Calculated properties

DFT-PBEsol predicts that SrCu2AsF8 [P-1, triclinic] has a formation energy from the elements of -2.12 eV per atom.
DFT-PBEsol gives In4BAs4Sb [R3m, rhombohedral] a formation energy from the elements of 0.13 eV per atom.
DFT-PBEsol gives SrCu2SiS4 [P-421m, tetragonal] a formation energy from the elements of -0.62 eV per atom.
DFT-r2SCAN gives Ta2IrGe2 [P4/mbm] a formation energy from the elements of -0.22 eV per atom.
DFT (LDA) predicts that CoRuNiSi6 [P3m1] (remark: doubtful: it includes the strain energy of another functional's geometry) has a formation energy from the elements of -0.47 eV per atom.
RPA@r2SCAN predicts that ScAgCuAl [F-43m] has a formation energy from the elements of -0.32 eV per atom.
optPBE-vdW predicts that Ti2WAl [P4/mmm, tetragonal] has a formation energy from the elements of -0.29 eV per atom.
DFT-r2SCAN predicts that MgY2Ag [Ima2, orthorhombic] has a formation energy from the elements of -0.11 eV per atom.
MS0 gives Ir3RuS8 [R-3, rhombohedral] (remark: doubtful: it includes the strain energy of another functional's geometry) a formation energy from the elements of -0.26 eV per atom.
r2SCAN+D3(BJ) predicts that TiSn3S6Te2 [P3m1] has a formation energy from the elements of -0.64 eV per atom.
vdW-DF-C09 gives Mg3YLu2Co2Au [Amm2] (remark: doubtful: it includes the strain energy of another functional's geometry) a formation energy from the elements of -0.27 eV per atom.
DFT-r2SCAN gives NaTlAu2I4 [I222] a formation energy from the elements of -0.71 eV per atom.
DFT-HSE06 predicts that CdSr2RhO5 [Immm, orthorhombic] (remark: doubtful: it includes the strain energy of another functional's geometry) has a formation energy from the elements of -1.60 eV per atom.
DFT-HSE06 gives Cs2Ag2NiPdSe4 [Pmm2, orthorhombic] a formation energy from the elements of -0.50 eV per atom.
DFT-PBEsol gives NiAg8 [I4/mmm] a formation energy from the elements of 0.08 eV per atom.
rev-vdW-DF2 predicts that HfZr2PtSe8 [C2/m, monoclinic] has a formation energy from the elements of -1.04 eV per atom.
DFT-HSE06 gives CaCuAs [P63/mmc, hexagonal] (remark: doubtful: it includes the strain energy of another functional's geometry) a formation energy from the elements of -0.94 eV per atom.
r2SCAN+D3(BJ) predicts that HfTiSe2Te2 [P3m1, trigonal] has a formation energy from the elements of -1.16 eV per atom.
DFT-r2SCAN gives TiMnS8 [P422, tetragonal] a formation energy from the elements of -0.38 eV per atom.
MACE-MPA-0 (machine-learned potential) predicts that Ru2Ni [Cmcm, orthorhombic] has a formation energy from the elements of 0.13 eV per atom.
DFT-r2SCAN gives Hf3Fe [Pnma, orthorhombic] a formation energy from the elements of 0.01 eV per atom.
TM gives Mn5Ga [Cmmm, orthorhombic] (remark: doubtful: it includes the strain energy of another functional's geometry) a formation energy from the elements of -0.06 eV per atom.
SevenNet-l3i5 (machine-learned potential) predicts that Al3As2Se [P-3m1, trigonal] has a formation energy from the elements of -0.34 eV per atom.
DFT-r2SCAN predicts that RuNi6Cu5 [Immm, orthorhombic] (remark: doubtful) has a formation energy from the elements of 0.09 eV per atom.